First-principles data

Task: estimate the r²SCAN result for FO4Tm3 (R-3m).
Answer: volumetric mass density 9.76 g/cm³ and energy above the lowest-energy combination of other phases 53 meV per atom

Task: estimate the r²SCAN result for H2LiPd (I4_1/amd).
Answer: volumetric mass density 5.85 g/cm³, energy above the lowest-energy combination of other phases -47 meV per atom, cohesion energy 2.98 eV/atom and Fermi-level density of states 0.08 per eV per atom

Task: estimate the r²SCAN result for CsFe4Te4 (Cmmm).
Answer: volumetric mass density 5.02 g/cm³, energy above the lowest-energy combination of other phases 26 meV per atom, cohesion energy 3.52 eV/atom and Fermi-level density of states 0.09 per eV per atom

Task: estimate the r²SCAN result for Al6ScY (P4/mmm).
Answer: volumetric mass density 3.40 g/cm³, energy above the lowest-energy combination of other phases 22 meV per atom, cohesion energy 4.17 eV/atom and Fermi-level density of states 0.30 per eV per atom

Q: What does r²SCAN give for F6LiMgNaSr (P2_1)?
A: The volumetric mass density is 3.60 g/cm³, the energy above the lowest-energy combination of other phases is 38 meV per atom and the cohesion energy is 4.77 eV/atom.

Task: estimate the r2SCAN+U result for O7TiV2 (Pbca).
Answer: volumetric mass density 2.72 g/cm³ and energy above the lowest-energy combination of other phases -16 meV per atom

Task: estimate the r2SCAN+U+rVV10 result for AlGaNiO4 (Imma).
Answer: volumetric mass density 5.42 g/cm³ and energy above the lowest-energy combination of other phases -9 meV per atom

Q: What does r²SCAN give for Al8Bi4Re8SbSi15W4 (I4/mmm)?
A: The volumetric mass density is 9.98 g/cm³, the energy above the lowest-energy combination of other phases is 28 meV per atom, the cohesion energy is 5.43 eV/atom and the Fermi-level density of states is 0.13 per eV per atom.

Q: What does GGA-PBEsol give for O3Sc4 (Cmmm)?
A: The volumetric mass density is 4.34 g/cm³, the energy above the lowest-energy combination of other phases is 3 meV per atom and the Fermi-level density of states is 0.52 per eV per atom.

Q: What does r²SCAN give for Li2CuVSe4 (P-42m)?
A: The volumetric mass density is 3.50 g/cm³, the energy above the lowest-energy combination of other phases is 9 meV per atom and the cohesion energy is 3.66 eV/atom.

Q: What does r²SCAN give for Mg2NSb (P6_3/mmc)?
A: The volumetric mass density is 4.59 g/cm³, the energy above the lowest-energy combination of other phases is 33 meV per atom, the cohesion energy is 3.35 eV/atom and the Fermi-level density of states is 0.10 per eV per atom.

Task: estimate the r2SCAN+U+rVV10 result for C4F24Fe2O9Sb4 (C2).
Answer: volumetric mass density 3.11 g/cm³ and energy above the lowest-energy combination of other phases 36 meV per atom